180° polarization domain wall on the (010) plane of orthorhombic Hf₀.₅Zr₀.₅O₂ (space group No. 29, Pca2_1), with the tetragonal pattern reversed and the polar layers in register, which is locally Pbca, cations ordered in planes that alternate along c, at -2% biaxial strain across the polar axis by r2SCAN+rVV10 => d_mean(Hf) inside a domain 2.126 Å, d_mean(Zr) inside a domain 2.142 Å, mean Hf bond length at the domain wall 2.125 Å, mean Zr bond length at the domain wall 2.140 Å, mean Hf bond length at the transition state for domain-wall motion 2.164 Å, mean Zr bond length at the transition state for domain-wall motion 2.175 Å
2H-WSe2 [P63/mmc], Pd on W's site, with the pure elements as reservoirs by rev-vdW-DF2 with HSE06 band edges (remark: not checked against measurements) => defect formation energy with E_F halfway between the VBM and CBM 3.49 eV, thermodynamically stable charge state at E_F = E_VBM + E_g/2 0.00 e
PtAl [P2₁3, cubic], freestanding 0.95-nm-diameter nanowire oriented along the [100] direction, Al₁₂Pt₁₂ per period, 24 atoms in total by PBEsol on rescaled r2SCAN geometries (remark: this method missed its lab check on elements' work functions) => WF 4.73 eV
beta-Si3N4 [P63/m], Zn on Si's site, charge -2, atom: N with 2 Si at 1.65 Å and 1 Zn at 1.93 Å, 1.9 Å from the defect by r2SCAN ΔSCF (remark: such values missed their lab check) => N 1s binding energy shift with respect to the corresponding site in the pristine bulk -2.48 eV, N 1s core-level binding energy shift relative to the average over N sites in the perfect crystal -2.38 eV, initial-state N 1s binding-energy shift with respect to the corresponding site in the pristine crystal -2.37 eV, final-state contribution to the N 1s core-level shift relative to the same site in the perfect crystal -0.11 eV
one H sitting in an O vacancy of amorphous In-W oxide having In:W = 14:1, In–H–In bridge in charge state 0, bonds of 1.71 and 1.97 Å, min. H···O separation 2.33 Å by r2SCAN (remark: a learned potential made the glass) => Q_B(H) -0.40 e
amorphous In-Ga-Zn-O (In:Ga:Zn = 3:1:2), Zn atom (bonded to 5 O; to 4 O without the defect; 3.78 Å from the defect) at interstitial H (charge -1; as H on metal; nearest metals Ga at 1.6 Å, Zn at 2.1 Å, In at 3.1 Å, Zn at 3.2 Å and In at 3.3 Å) by r2SCAN (remark: not checked against measurements; a learned potential made the glass; usually not the lowest form at this charge; includes a lasting rearrangement of the glass; without the cell's charged background, about 0.2 eV higher per unit of positive charge; with the core hole its sign may differ) => initial-state zinc 1s core-electron binding energy minus its mean value in the film without defects 0.27 eV, initial-state Zn 1s core-level shift (CLS) from the same atom's binding energy in the pristine structure -0.47 eV
formation of CH₃COOH and SiH(SiH₃)₂(OGeH₃) from CH₃C(O)OOH and SiH(GeH₃)(SiH₃)₂ in aqueous solution, purely implicit solvation in pure water, undissociated molecules at 1 M by LC-ωPBE-D3(BJ)/SMD//B3LYP-D4 (remark: checked against only a few measurements) => ΔG at 25 °C -402.0 kJ/mol
surface reaction MoO(ads) → Mo(ads) + O(ads) on Mo(321) by harmonic transition-state theory on RPBE//rev-vdW-DF2 => log10 of the forward rate coefficient in s⁻¹ at 200 °C 7.1, log10 of the forward rate coefficient in s⁻¹ at 300 °C 8.1, log10 of the forward rate coefficient in s⁻¹ at 400 °C 8.8, log10 k_b (s⁻¹ per site, unit coverages) at 300 °C 9.8
F–Y pair (neutral atoms, isolated), lowest potential curve found, separated-atom asymptote set to zero by scalar-relativistic MP2 (remark: not checked against measurements) => interatomic potential energy U(r) at r = 0.45 Å 980.5 eV, interatomic potential energy U(r) at r = 0.5 Å 732.9 eV, interatomic potential energy U(r) at r = 0.6 Å 422.7 eV, interatomic potential energy U(r) at r = 0.7 Å 242.3 eV, interatomic potential energy U(r) at r = 0.8 Å 138.9 eV, interatomic potential energy U(r) at r = 0.9 Å 80.83 eV
HfZrO₄ [P1̄, triclinic], N-for-O substitution, ordered alloy, Wyckoff position 2i with 1 Hf, 2 Zr and 1 O neighbors at an average distance of 2.20 Å by HSE06 (remark: a further charge may be stable; not checked against measurements) => highest stable charge q 5 e, lowest stable charge state q -1 e
Si₀.₅Ge₀.₅(100)-(2×1):H surface (initially one H per dimer atom) with HCl added at a coverage of 4.9 nm⁻², recoil ejection of Cl from the surface, Cl recoil perpendicular to and away from the surface, outermost site, 1 Cl–Si surface bond, cell area 1.22 nm², 0 K by PBEsol on r2SCAN geometries (remark: not checked against measurements) => unrelaxed binding energy of Cl (cost of removal as a neutral atom, all atoms fixed) 4.70 eV
Ru [P6₃/mmc, hexagonal], surface step with line direction [0001] on the (101̄0) plane, vicinal surface: (21̄1̄0), unreconstructed, step height: one layer, terrace width: 4.0 Å, terrace termination: short d_12, edge termination: 2nd lowest PBEsol energy, min. CN: 5 (Ru) by RPBE on rescaled PBEsol geometries (remark: such dipoles came out smaller than the few measured ones) => step-induced dipole moment μ per edge repeat (μ > 0 lowers the work function) 0.332 D
InGaZnO₄ [P2/m, monoclinic], complex of a missing Zn atom and an Al-for-Ga substitution, row-ordered Ga/Zn, charge state -2 by r2SCAN => Bader atomic charge at a single Zn site (distance to defect centre: 2.8 Å) 1.33 e, Bader atomic charge at a single O site (distance to defect centre: 3.1 Å) -1.29 e, Bader atomic charge at a single O site (distance to defect centre: 3.4 Å) -1.44 e, Bader atomic charge at a single Ga site (distance to defect centre: 3.5 Å) 1.93 e, Bader atomic charge at a single Zn site (distance to defect centre: 3.6 Å) 1.32 e, Bader atomic charge at a single O site (distance to defect centre: 3.6 Å) -1.27 e
Ge-Si bond oxidation in SiGe (modeled as a GeH(SiH₃)₂-SiH₃ cluster) by peracetic acid (PAA) in aqueous solution, one-step oxidation, [etchant] = 1 M, 3 extra explicit H2O by PBE0-D3(BJ)/SMD//B3LYP-D4 (remark: this method missed its lab check; the change with temperature is unreliable; ωB97M-V's barriers for Ge and SiGe are far above those from measured etch rates) => base-10 logarithm of the per-bond Eyring rate in s⁻¹ at 80 °C and an etchant concentration of 1 mol L⁻¹ -3.4
amorphous In-Ga-Zn oxide (In:Ga:Zn = 1:2:1), In atom (bonded to 5 O; 3.48 Å from the defect) at an O vacancy (charge 0; the missing O was bonded to 1 In, 2 Ga and 1 Zn; nearest metals Ga at 1.6 Å, In at 1.6 Å, Zn at 1.9 Å, Ga at 3.2 Å and Ga at 3.2 Å) by r2SCAN (remark: not checked against measurements; a learned potential made the glass; includes a lasting rearrangement of the glass; with the core hole its sign may differ) => initial-state indium 1s core-electron binding energy minus its mean value in the film without defects 0.07 eV, initial-state In 1s core-level shift (CLS) from the same atom's binding energy in the pristine structure 0.12 eV
the reaction hfac* → CF3C(O)CC(CF3)O* + H* on Al-terminated θ-CuAl2(001), hfac: hexafluoroacetylacetonate by rev-vdW-DF2 (remark: the saddle has no imaginary mode on a rigid slab; the surface itself rearranges; a much lower path may exist) => TS C···H distance (bond cleavage) 1.75 Å, q_Bader(ads) at the TS -3.35 e, ΔZPE‡ (forward) -0.15 eV
fluorinated β-Ga2O3(010), with 11.6 F per nm², ligand transfer F* + GaCl3 → Cl* + GaFCl2, which hands Cl to a top Ga atom (originally bonded to 3 F and 2 O), 1.37 nm² cell by ωB97M-V//r2SCAN+rVV10 (remark: r2SCAN+rVV10 missed its lab check on barriers; a higher saddle may lie on the way; a lower path may exist; the surface is metastable, as it has a lower form) => intrinsic activation energy (relative to the adsorbed reactant) 0.71 eV, E_TS − E_separated reactants -1.20 eV, energy barrier of the back reaction from the adsorbed products 0.29 eV
Sc-doped wurtzite GaN with Sc on 41.7% of cation sites, (0001) film, -2% biaxial strain, one Ga₂₈Sc₂₀N₄₈ SQS by r2SCAN+rVV10 => mean atomic charge of Ga from Bader analysis 1.64 e, mean atomic charge of Sc from Bader analysis 1.88 e, mean atomic charge of N from Bader analysis -1.74 e
a-InGaO (In:Ga = 1:1), O atom (bonded to 1 In and 2 Ga; 3.01 Å from the defect) at an O vacancy holding one H (charge +1; as H on metal; the missing O was bonded to 3 In and 1 Ga; nearest metals Ga at 1.9 Å, In at 2.2 Å, In at 2.5 Å, In at 2.8 Å and In at 3.2 Å) by r2SCAN (remark: such values missed their lab check; a learned potential made the glass) => C_Q (e²qQ/h) of ¹⁷O 5.22 MHz, electric field gradient asymmetry parameter 0.72
pristine GaAs(110), surface Ga atom (bonded to 3 As, and to Cl of the adsorbate; 0.5 Å below the adsorbate-free surface's top heavy atom) beside intact adsorbed HfCl4, surface coverage 0.74 nm⁻² by r2SCAN ΔSCF on r2SCAN+rVV10 geometries (remark: its lab check passed, but had no case like this) => gallium 2p3/2 core-electron binding energy shift (ΔCEBE) from the same level in the substrate 0.22 eV, initial-state component of the Ga 2p3/2 binding energy shift with respect to the substrate line -0.03 eV, Ga 2p3/2 core-level shift from the substrate line (final-state part only) 0.25 eV
O-deficient site (V_O) with added H close to the a-Al₂O₃/a-InGaZn₄O₇ interface, 0.2 angstroms inside the InGaZn₄O₇ (amorphous) from interface 2 by HISS (remark: one site in one model; the passivant doesn't stay bonded at the defect; includes a wider rearrangement of the stack; not checked against measurements) => detachment energy of hydrogen as a free atom, with the charge state staying at +1 3.63 eV, hydrogen binding energy (positive when bound, relative to the free atom) for E_F at the bottom of the conduction band of amorphous InGaZn₄O₇ 2.64 eV
low quartz (SiO₂), complex of a H interstitial defect and a F-for-O substitution, charge -1, spin 1/2, about C1 symmetry, nucleus: O with 2 Si at 1.60 to 1.66 Å, 1.66 Å from the atom with the most spin by HSE06 (remark: this charge is never the stable one) => ¹⁷O A_iso -53.7 MHz, anisotropic part b of the ¹⁷O hyperfine interaction (A∥ = a_iso + 2b) -13.8 MHz, nuclear quadrupole coupling constant of ¹⁷O -4.78 MHz, asymmetry parameter η 0.41, atomic spin population (Voronoi partitioning) 0.086 electrons, s-orbital spin population in the atom's PAW sphere 0.006 electrons
3-layer stack of WSi2N4 in AbBcBbA BaAcAaB AbBcBbA stacking, stacking written from the bottom layer up, anion sites capitalized by rev-vdW-DF2 (remark: not checked against measurements) => VBM energy with the top-side vacuum level set to zero -5.279 eV, CBM energy referenced to the top-surface vacuum level -3.277 eV
CO2 adsorbed on W(110) by detailed balance with unit sticking on optB88-vdW//rev-vdW-DF2 (remark: the same calculation in rev-vdW-DF2 missed its lab check on binding energies) => log10 of the desorption rate constant in s⁻¹ at 200 °C -0.2, log10 of the desorption rate constant in s⁻¹ at 300 °C 2.7, log10 of the desorption rate constant in s⁻¹ at 400 °C 4.7